When OH⁻ attack on a Si(GeH3)2(OH)-GeH3 cluster representing SiGe with Si–Ge bond rupture in aqueous medium (3 further explicit waters, etchant at 1 mol/L, associative path) is calculated with ωB97M-V/SMD//B3LYP-D4 (remark: this method missed its lab check; ωB97M-V's barriers for Ge and SiGe are far above those from measured etch rates), the gas-phase electronic term ΔE‡_gas of the Gibbs energy of activation at 25 °C is 15.5 kJ/mol, the continuum solvation component of the Gibbs free energy barrier at 25 °C is 34.7 kJ/mol, the zero-point energy contribution to the Gibbs free energy of activation at 25 °C is -0.7 kJ/mol, the thermal correction to ΔH‡ at 25 °C (ZPE not included) is -6.3 kJ/mol and the entropic contribution (−TΔS‡) to the Gibbs free energy of activation at 25 °C is 15.8 kJ/mol. When the cleavage of an isolated Ir(NO)⁺ ion into NO⁺ and a neutral iridium atom is calculated with ωB97M-V//ωB97X-D3(BJ) (remark: not checked against measurements; unsure, as CCSD(T) disagrees; includes a large, rough spin-orbit shift; the double hybrid and the other functionals disagree), the 0 K dissociation energy is 3.64 eV. We ran rev-vdW-DF2//r2SCAN+rVV10 on the etch step XeF2(g) → F (on 3 Ru) + XeF (on 2 Ru) (XeF2 breaking its Xe-F bond) on bare Ru(0001) surface (1.01 nm² cell) (remark: not checked against measurements) and found that its reaction energy ΔE_r from the isolated reactants to the product is -2.47 eV. When the vacancy–tin complex (VGa–SnGa) in InGaZnO4 (IGZO) (No. 10) (Ga and Zn ordered in rows, charge -1, spin 1/2, about C1 symmetry, nucleus: In with 6 O at 2.09 to 2.25 Å, 4.81 Å from the atom with the most spin) is calculated with hybrid DFT (HSE06) (remark: this charge is never the stable one; the isotropic part lacks core polarization), the Fermi contact hyperfine parameter a of ¹¹⁵In is -13.5 MHz and the ¹¹⁵In anisotropic HF coupling A_aniso (A∥ = A_iso + 2A_aniso) is 0.43 MHz. When a zirconium-for-carbon substitution (ZrC) in 4H-silicon carbide (4H polytype, quasi-cubic (k) C site, charge +1, 1 unpaired electron, Zr relaxed off the site, no free-carrier scattering, 1e20 defects/cm³) is calculated with r2SCAN + T-matrix and Boltzmann transport (remark: this method missed its lab check on dopants that give free carriers; the defect's scattering is probably a little low; leaves out scattering by the defect's spin or reorientation), the mean phonon-defect scattering rate τ⁻¹ at a frequency of 2 THz is 1.1 ns⁻¹, the mean phonon-defect scattering rate τ⁻¹ at a frequency of 3 THz is 9.0 ns⁻¹, the mean phonon-defect scattering rate τ⁻¹ at a frequency of 4 THz is 120 ns⁻¹, the mean phonon-defect scattering rate τ⁻¹ at a frequency of 6 THz is 210 ns⁻¹, the mean phonon-defect scattering rate τ⁻¹ at a frequency of 8 THz is 230 ns⁻¹ and the mean phonon-defect scattering rate τ⁻¹ at a frequency of 12 THz is 250 ns⁻¹. We ran ωB97M-V//ωB97X-D3(BJ) on the gas-phase dissociation In(C5Me5)Me2⁺ → InMe2⁺ + C5Me5 (remark: not checked against measurements) and found that its 0 K dissociation energy is 1.62 eV. When gas-phase RhBr(CO)2 fragmenting into Rh(CO)2 and atomic bromine is calculated with PBE0-D3(BJ)//ωB97X-D3(BJ) (remark: not checked against measurements), the D_0 is 3.19 eV. When the reaction Mo(CO)4* → Mo(CO)3* + CO* on Mo(110) is calculated with RPBE//rev-vdW-DF2, the activation energy from the adsorbed reactant is 0.14 eV. We ran transition-state theory on r2SCAN+rVV10 on the reaction [C2H3O2]* + HfCpCl3 → Cl* + [C2H3O2]Hf(C5H5)Cl2 (HfCpCl3 = trichloro(cyclopentadienyl)hafnium) at a full inhibitor layer of acetic acid (bound by AcOH + OH* → C2H3O2* + H2O; 3.4 per nm²) on non-crystalline SiO2 with 4.1 surface OH groups per square nanometer (1.45 nm² cell, gas at 10 Pa) (remark: not checked against measurements; an unconfirmed saddle; one patch of a glass that a learned potential made; the slab has a lower form; with estimated vibrations) and found that its Arrhenius activation energy at 250 °C, relative to the adsorbed state is 1.13 eV, its log₁₀ of the Arrhenius prefactor for the surface reaction starting from the adsorbed state, in s⁻¹, at 250 °C is 13.1, its log10 of the forward rate constant from the adsorbed state (s⁻¹) at 250 °C is 2.3, its log10 of the backward rate constant (s⁻¹) at 250 °C is 3.5 and its log10 of the reactive sticking coefficient at 250 °C is -8.9. We ran DFT (r2SCAN) on heavily doped InGaZnO4 (R3m) in which 1.4×10²¹ titanium atoms per cm³ replace 11.1% of the gallium atoms (crystal with Ga and Zn in separate layers, periodic array of neutral dopants, at the undoped r2SCAN lattice, no spin-orbit coupling) (remark: the same calculation in HSE06 missed its lab check) and found that its E_F − E_V is 3.122 eV, its doping-induced increase in optical bandgap is 1.385 eV, its optical effective mass of the conduction electrons is 0.559 mₑ and its bare plasma energy is 1.83 eV. When the gas-phase reaction TeHEt → Te + C2H6 is calculated with transition-state theory on ωB97M-V//PBE0-D3(BJ) (remark: not checked against measurements; the products need a change of spin), the log10 of the high-pressure-limit unimolecular rate constant k∞ in s⁻¹ at 200 °C is -4.9, the log10 of the high-pressure-limit unimolecular rate constant k∞ in s⁻¹ at 300 °C is -1.7 and the log10 of the high-pressure-limit unimolecular rate constant k∞ in s⁻¹ at 400 °C is 0.5. When an isolated pair of neutral Kr and Cs atoms (lowest electronic state found, spin-unrestricted) is calculated with scalar-relativistic r2SCAN (remark: spin-contaminated, so the true ground state's may differ), the number of unpaired electrons (n_α − n_β) at r = 1.5 Å is 1. We ran DFT (r2SCAN) on an extra La atom in hydrogenated amorphous silicon carbide (SiC:H) with 42% H (mean over cells' lowest sites) (remark: not checked against measurements; the glass is a bond-switching model; charge or spin leaves the guest in some cells) and found that its (0/+1) charge transition level above the VBM is 1.99 eV. When gaseous Zr(OtBu)4 is calculated with PBE0-D3(BJ), the distance from the central Zr to the ligand O atom is 1.925 Å, the IAO atomic charge at the Zr centre is 1.57 e and the q_Bader(Zr), central atom is 2.64 e. When GaAs (space group F-43m) doped with Se to 1.4×10²¹ cm⁻³ (6.25% substitution of As) (periodic array of neutral dopants, at the undoped r2SCAN lattice, no spin-orbit coupling) is calculated with DFT (r2SCAN) (remark: the same calculation in HSE06 missed its lab check), the rigid-band blue shift of the absorption edge of the undoped host at the same electron density is 0.962 eV, the m*_opt (undoped host, rigid bands, same electron concentration) is 0.234 mₑ and the unscreened plasma energy of the undoped host in the rigid-band approximation at the same electron concentration is 2.84 eV. We ran scalar-relativistic CCSD(T) on a two-atom system of uncharged Be and La in free space (lowest electronic state found, head-on collision, by centre-of-mass energy) (remark: not checked against measurements; less sure, as one determinant describes the pair poorly) and found that its distance of closest approach r_0 at E = 3 eV is 1.790 Å. We ran PBEsol on r2SCAN geometries on an extra Ru atom in amorphous Ru72B28 (relaxed from the largest voids, mean over sites) (remark: not checked against measurements; a learned potential made the glass) and found that its E_sol (ref. bulk Ru) is 0.78 eV. We ran PBEsol on HSE06 geometries on C on O's site next to N on O's site in α-Al2O3 (R-3c) (charge +2, spin 1/2, about C1 symmetry, nucleus: Al with 4 O at 1.78 to 2.06 Å, 1 N at 1.97 Å and 1 C at 2.14 Å, 2.14 Å from the atom with the most spin) and found that its ²⁷Al nuclear quadrupole coupling constant (NQCC) is -7.09 MHz and its spin-up minus spin-down electron count in the atom's Voronoi cell is 0.040 electrons. We ran hybrid DFT (HSE06) on a cadmium-for-silicon substitution (CdSi) in beta-silicon nitride (in its lowest form at each charge) (remark: the supercell may bias an open shell's anisotropy; not checked against measurements) and found that its ∂E^f/∂ε_biax, (001) plane, tensile ε > 0, q = -1, E_F = VBM is -390 meV/%, its lowest slope of formation energy vs. tensile strain among defect orientations, uniaxial stress along [100], charge -1, Fermi level at the valence band maximum is -161 meV/% and its formation energy change per unit tensile strain under [100] uniaxial stress, highest value over orientations, q = -1, E_F at the valence band maximum is -33 meV/%. We ran LAK on r2SCAN geometries on an O vacancy (charge +1; the missing O was bonded to 1 In and 3 Zn; nearest metals In at 2.2 Å, Zn at 2.2 Å, Zn at 2.3 Å, Zn at 2.5 Å and Zn at 3.7 Å) in amorphous phase of In-Ga-Zn-O with 2:1:2 cation stoichiometry (remark: not checked against measurements; a learned potential made the glass; it may ionize in a larger cell; this form is never the stable one in HSE06) and found that its standard deviation of the full EPR spectrum due to In, Ga and H hyperfine splittings is 492.8 mT, its rms width of the whole ESR spectrum from In, Ga and H hyperfine coupling with the dominant nucleus omitted is 20.5 mT and its participation ratio P of the spin distribution (~160-atom cell, whole cell = 1) is 0.039. When the gas-phase dissociative ionization e⁻ + AlH(SiH3) → AlH + SiH3⁺ + 2 e⁻ is calculated with ωB97M-V//ωB97X-D3(BJ) (remark: not checked against measurements), the thermochemical threshold at 0 K is 9.37 eV. When the first transition state for Ge–O bond cleavage in Ge(OH)F2-OGe(OH)3 (GeO2 cluster model) by HF in water (3 further explicit waters, etchant at 1 mol/L, associative path; at this point: Ge-F forms and H transfer) is calculated with ωB97M-V/SMD//B3LYP-D4, the WBI(Ge–O_leaving) is 0.80, the partial charge on the central Ge from IAO population analysis is 1.89 e, the charge of the departing O atom in the intrinsic atomic orbital basis is -0.92 e and the forming-bond Ge–F Wiberg index is 0.08. When the reaction La-O + H2O → La-OH + H-O of one molecule with one La-O bond in amorphous La2Si2O7 (at one 2.43 Å bond picked as typical, with the attacked La bonded to 8 O, and the leaving O to 1 Si and 2 La at angles of 108° and 157° to the bond) is calculated with r2SCAN on r2SCAN+rVV10 geometries (remark: barely checked against measurements; a learned potential made the glass; other bonds change too; probably about 0.2 eV too low, to judge by coupled cluster on molecules; the search is unsure in glasses with a metal), the energy of the activated complex relative to the free gas and the bare glass is 0.36 eV and the activation energy relative to the molecule's lowest-energy state next to the bond is 0.18 eV. When the vacancy–phosphorus complex (VSi–PGe) in zincblende Si0.5Ge0.5 (No. 216) (an ordered alloy, charge -2, spin 1/2, about Cs symmetry, nucleus: Si with 4 Ge at 2.40 Å, 6.24 Å from the atom with the most spin, mean of 2 alike) is calculated with hybrid DFT (HSE06), the spin-up minus spin-down electron count in the atom's Voronoi cell is 0.008 electrons, the N_s↑ − N_s↓ in the atom's PAW sphere is 0.001 electrons and the atomic p spin population ρ_p (PAW sphere) is 0.003 electrons.